At the B2GP-PLYP-D3(BJ)//ωB97X-D3(BJ) level, the gas-phase dissociative electron attachment e⁻ + ZnCl(NEt2) → Zn(NEt2) + Cl⁻ (remark: not checked against measurements) shows a 0 K thermochemical threshold energy of 1.10 eV.
According to scalar-relativistic PBE0, the isolated neutral K–Te diatomic system (head-on approach along the lowest potential curve found, at the stated c.m. energy) (remark: not checked against measurements) has a distance of closest approach at 1 eV of 2.187 Å, a distance of closest approach at 3 eV of 2.042 Å, a distance of closest approach at 10 eV of 1.773 Å, a distance of closest approach at 30 eV of 1.472 Å, a distance of closest approach at 100 eV of 1.153 Å and a distance of closest approach at 300 eV of 0.860 Å.
At the r2SCAN+rVV10 level, the etch step (*N)2(*NH)SiF + HF(g) → (*N)2SiF2···*NH2 (HF adding across the Si-N back bond (to *NH); biaxially strained by -4%) on β-Si3N4(0001) slab capped with 6.0 NH2/nm² and 6.0 NH/nm² (cell area 1.38 nm²) (remark: charges from the smooth valence density) shows an atoms-in-molecules charge on the reacting silicon atom in the transition structure of 3.15 e, an atoms-in-molecules charge on the reacting nitrogen atom in the transition structure of -1.91 e, an atoms-in-molecules charge on the reacting fluorine atom in the transition structure of -0.82 e and an atoms-in-molecules charge on the reacting hydrogen atom in the transition structure of 0.58 e.
According to r2SCAN+rVV10, a regular Si-O bond near the interface of HfO2/SiO2 on Si0.75Ge0.25(001) strained to Si (0.5 Å into the amorphous SiO2 from interface 1, the upper (001) face of Si0.75Ge0.25 against SiO2, total charge 0, reaction: Si-O + H2 → Si-H + H-O) (remark: one path at one site in one model; may include a change elsewhere in the stack; the reactants have a lower arrangement; not checked against measurements) has a relative energy of the initial state (zero: separated neutral site and H2 gas molecule) of 0.00 eV.
According to DFT-r2SCAN, N_O in a-Ga2O3 (Fermi level at the CB minimum, reservoirs ½N2 and ½O2) (remark: a learned potential made the glass; not checked against measurements, and a related check on crystals missed; a single hole may be bound too weakly) has a std. dev. of formation energy over sites, q = 0 of 0.20 eV.
At the transition-state theory on HSE06-D3(BJ)//r2SCAN+rVV10 level, H2 adsorbed on a full inhibitor layer of methanesulfonic acid (bound by MeSO3H + OH* → CH3SO3* + H2O; 3.6 per nm²) on amorphous Al2O3 surface bearing 7.2 OH groups per nm² (surface cell area 1.11 nm²) (remark: r2SCAN+rVV10 missed its lab check on layers' densities and losses; one patch of a glass that a learned potential made; the reference surface relaxed to a lower form; the slab has a lower form) shows a base-10 logarithm of the rate constant for desorption of the intact molecule in s⁻¹ at 150 °C of 12.8, a base-10 logarithm of the rate constant for desorption of the intact molecule in s⁻¹ at 250 °C of 12.8, a base-10 logarithm of the rate constant for desorption of the intact molecule in s⁻¹ at 350 °C of 12.8 and a base-10 logarithm of the rate constant for desorption of the intact molecule in s⁻¹ at 450 °C of 12.8.
According to r2SCAN+rVV10, one Al atom on free-standing monolayer InSe with one Se vacancy in the upper face (where it lands from above) has a QTAIM charge of Al of 0.73 e, a Hirshfeld atomic spin moment, Al of 0.07 μB, a total magnetization of 1 μB and a r_min(Al–Se) of 2.66 Å.
According to r2SCAN+rVV10, the reaction O-H* + MoCl5 → O-MoCl4* + HCl at a full inhibitor layer of 1,3-dimethylimidazol-2-ylidene (bound by IMe + H* → C5H9N2*; 0.7 per nm²) on amorphous SiO2 surface bearing 4.1 OH groups per nm² (surface cell area 1.45 nm²) (remark: not checked against measurements; one patch of a glass that a learned potential made; the slab has a lower form) has an apparent activation energy relative to the separated reactants of -0.20 eV, a surface reaction barrier starting from the adsorbed state of 2.00 eV, a transition-state destabilization by the inhibitor (positive if raised), inhibited minus uninhibited surface at their respective best sites of 0.21 eV, a final-state energy with products adsorbed, relative to reactants at infinite separation of -0.38 eV and a ΔE_rxn (separated reactants → separated products) of -0.44 eV.
According to binary-encounter-Bethe (BEB) theory on Hartree-Fock orbitals with an ωB97M-V threshold, gaseous ReF4 (name: rhenium tetrafluoride) (remark: not checked against measurements; Hartree-Fock's electronic state may differ from DFT's) has a total EI cross section (100 eV) of 7.58 Å², a total EI cross section (200 eV) of 7.09 Å², a total EI cross section (500 eV) of 4.76 Å² and a total EI cross section (1000 eV) of 3.05 Å².
At the r2SCAN+rVV10 level, one N2 molecule in organosilicate glass (SiCOH) with one methyl group to three Si (modelled as Si30C10O55H30) (at one cell's lowest site, centred 3.42 Å from the nearest atom of the undisturbed glass, closest contact N to H 3.15 Å) (remark: not checked against measurements; the glass is a bond-switching model) shows an incorporation energy relative to the isolated gas species (negative if bound) of -0.25 eV and a change in zero-point energy on dissolution of 0.02 eV.
At the r2SCAN+rVV10 level, the reaction Ru(tmm)(CO)3 → Ru(tmm)(CO)2* + CO (Ru(tmm)(CO)3 = tricarbonyl(trimethylenemethane)ruthenium) on AlN(0001) with 75% of the surface Al atoms bearing NH2 and 25% bearing NH3 (surface cell area 1.00 nm²) (remark: not checked against measurements; the polar slab has an unscreened field) shows a final-state energy with products adsorbed, relative to reactants at infinite separation of 0.58 eV, a ΔE_rxn (separated reactants → separated products) of 0.76 eV and a product desorption energy of 0.17 eV.
According to DFT-r2SCAN, heavily doped InGaZnO4 (R3m) in which 1.4×10²¹ silicon atoms per cm³ replace 11.1% of the gallium atoms (periodically doped crystal, Ga and Zn segregated by layer, neutral dopants, cell held at the pristine r2SCAN size and shape, no spin-orbit interaction) (remark: not checked against measurements) has a root-mean-square matrix element for electron scattering by dopants, multiplied by the cell volume, at wavevector transfer 0.73 Å⁻¹ and 1.51 eV from the band edge of 18 eV Å³.